Computed values

Calculations on Pt2Cu3Al5 (No. 123) with MS2 yield a density of states within about 0.2 eV of the Fermi level of 0.267 states/eV per atom.
Calculations on Ru4Co5 (No. 139) with HSE06 yield a density of states within about 0.2 eV of the Fermi level of 0.536 states/eV per atom, a spin polarisation near the Fermi level of -10.18 % and a largest spin moment on one atom of 2.136 μB.
Calculations on IrMn7 (Fm-3m) with BLYP yield a density of states within about 0.2 eV of the Fermi level of 1.469 states/eV per atom, a spin polarisation near the Fermi level of 11.19 % and a largest spin moment on one atom of 0.256 μB.
Calculations on KAg3F6 (No. 65) with SOGGA yield a density of states within about 0.2 eV of the Fermi level of 0.430 states/eV per atom.